First-principles data

At the r2SCAN level, ZnRu<sub>6</sub>Si<sub>5</sub> (space group No. 71) shows a real part of the dielectric function at 633 nm of 8.1 and an Im(ε) at 633 nm of 7.2.